DFT results

We ran HSE06 on orthorhombic Cu3TaTi2 (Pmmm) (remark: doubtful: it relaxed to a cell whose proportions differ from the given one's by over 8%) and found that its theoretical bandgap energy is 0.0 eV.